Simulation summary

rhombohedral AsB2KO6 (R-3), at the lattice parameters of KB2SbO6 by SevenNet-0 (machine-learned potential) -> elastic stiffness constant C44 13.35 GPa, ν_VRH 0.176
hexagonal NiO3Sr (P63mc), ε_biax = -0.75% in the (11-20) plane by HSE -> calculated Eg^dir 3.236 eV, strain energy per atom 1.043 meV per atom, average in-plane stress (tensile positive) -1.618 GPa
SrLaFe2O5 (P4/mmm) by N12 -> electronic density of states near the Fermi level (within about 0.2 eV) 0.509 states/eV per atom, spin polarization ratio near the Fermi energy -30.86 %, maximum site-projected spin moment 2.620 μ_B
SiO2 (P6322), -1% uniaxial strain along [1-100] by GGA-PBEsol -> conduction-band effective mass 0.56 m₀; vs observed: SiO2 (amorphous): electron mass = 0.5 m_e (film, tunnelling effective mass, thermally grown thin oxide, Fowler-Nordheim tunnelling)